formula & case & functional & remark & weight of the assigned motion in the band [%] \\
\hline
(101) surface of α-cristobalite SiO$_{2}$ with 4.9 Q³ silanols/nm² & band of the skeletal bend at C bonded to three C and Hf (3 modes per cell) at the reacting site after the step O-H* + Hf(MeCp)2Me(OMe) → O-Hf(MeCp)2(OMe)* + CH4, supercell cross-section 1.6 nm² & r²SCAN+rVV10 & the product may have lower forms & 49 \\